Calculated properties

[r2SCAN+rVV10 shifted to the HSE06 gap] Br₂CuFRb (P2₁/m): optical absorption edge at 10 μm⁻¹ (direct transitions only) = 2.59 eV
[r2SCAN+U+rVV10 shifted to the HSE06 gap] BaBr₅Mn (C2/c): optical absorption edge at 10 μm⁻¹ (direct transitions only) = 1.94 eV, direct absorption coefficient at 589 nm = 19 per μm
[r2SCAN shifted to the HSE06 gap] Am₂Ba₃CaO₉ (P3̄m1): optical absorption edge at 10 μm⁻¹ (direct transitions only) = 3.50 eV
[r2SCAN+U shifted to the HSE06 gap] Mn₂O₅Sr₂ (Ima2): optical absorption edge at 10 μm⁻¹ (direct transitions only) = 2.89 eV
[r2SCAN shifted to the HSE06 gap] ClK₂O₂ (I4/mmm): optical absorption edge at 10 μm⁻¹ (direct transitions only) = 7.26 eV